Calculated properties

Compound	System	Functional	Remark	Result
amorphous In-Ga-Zn-O (In:Ga:Zn = 1:1:2)	Zn atom (bonded to 5 O; 2.00 Å from the defect) at an O vacancy holding one H (charge -1; as H on metal; the missing O was bonded to 2 In and 2 Zn; nearest metals In at 1.7 Å, Zn at 1.9 Å, Zn at 2.0 Å, Zn at 2.6 Å and Zn at 3.3 Å)	DFT (r2SCAN)	such values missed their lab check; a learned potential made the glass; it may ionize in a larger cell; metals trap two of the electrons, and in HSE06 such forms are almost never as stable as charge +1; includes a lasting rearrangement of the glass	nuclear quadrupole coupling constant C_Q of ⁶⁷Zn -14.7 MHz; η (EFG) 0.84
amorphous indium-zinc oxide (1:3 In:Zn)	Zn atom (bonded to 4 O; 3.21 Å from the defect) at an O vacancy (charge +2; the missing O was bonded to 2 In and 2 Zn; nearest metals In at 1.6 Å, Zn at 2.8 Å, In at 2.8 Å, Zn at 3.2 Å and Zn at 3.2 Å)	LAK on r2SCAN geometries	such values missed their lab check; a learned potential made the glass; includes a lasting rearrangement of the glass	nuclear quadrupole coupling constant C_Q of ⁶⁷Zn 13.9 MHz
amorphous In-Ga-Zn-O (In:Ga:Zn = 2:1:2)	Zn atom (bonded to 4 O; 3.95 Å from the defect) at interstitial H (charge +1; as a hydroxyl; nearest metals Zn at 2.5 Å, Zn at 2.6 Å, In at 2.8 Å, Zn at 2.9 Å and Zn at 3.0 Å)	HSE06 on r2SCAN geometries	such values missed their lab check; a learned potential made the glass	nuclear quadrupole coupling constant C_Q of ⁶⁷Zn 22.0 MHz
amorphous gallium-zinc oxide (2:1 Ga:Zn)	Zn atom (bonded to 4 O; 3.20 Å from the defect) at an O vacancy holding one H (charge +1; as H on metal; the missing O was bonded to 2 Ga and 2 Zn; nearest metals Ga at 1.8 Å, Zn at 2.1 Å, Ga at 2.4 Å, Zn at 2.6 Å and Ga at 3.4 Å)	DFT (r2SCAN)	such values missed their lab check; a learned potential made the glass	nuclear quadrupole coupling constant C_Q of ⁶⁷Zn 32.9 MHz; η (EFG) 0.40